First-principles data

1. bare GaAs(110), surface Ga atom (bonded to 3 As, and to N of the adsorbate; 0.2 Å below the adsorbate-free surface's top heavy atom) beside intact adsorbed ZrCp(NMe2)3, coverage 0.74 per nm²: PBEsol ΔSCF on r²SCAN+rVV10 geometries (remark: its lab check passed, but had no case like this; its calibration, in a metal, may not carry over) Ga 2p3/2 BE (vs. E_vac of the adsorbate-free surface, one-point calibration to experiment) 1121.46 eV